We ran GGA-PBEsol on Fe4 Nb1 Pt5 (P4/mmm) and found that its polycrystalline transverse sound velocity is 2.655 km/s and its elastic Debye temperature θ_D is 367.0 K.

We ran PET-OMat-S (machine-learned potential) on Mn4Ir3PtSn4 (P-43m) (remark: not the ground state) and found that its polycrystalline transverse sound velocity is 1.474 km/s and its elastic Debye temperature θ_D is 184.6 K.